| Formula | System | Method | Remark | Shortest S-Si distance from the solute [Å] | Shortest S-Mo distance from the solute [Å] | Bader charge of the S solute [e] | Voronoi volume of the S solute [Å³] |
|---|---|---|---|---|---|---|---|
| S substituting for Si at the coincidence interface of tetragonal MoSi2(110) with N-terminated wurtzite AlN(000-1) | optimal segregation site, A = 0.71 nm² per solute, coincidence lattice of 4:9 surface meshes, azimuthal rotation 0.1°, AlN strained by -2.8% and -3.1% | r²SCAN | an idealized interface, with no sites tried inside the AlN | 2.23 | 2.53 | -1.10 | 16.6 |